DFT results

compound; space group; system; functional; remark; ⁹¹Zr anisotropic hyperfine coupling constant b (A∥ = a + 2b) [MHz]
monoclinic ZrO2; P21/c; Sc on Zr's site, charge 0, spin 1/2, about C1 symmetry, nucleus: Zr with 7 O at 2.04 to 2.24 Å, 2.17 Å from the atom with the most spin; HSE06; "a lower, rearranged state exists; the isotropic part lacks core polarization"; 0.61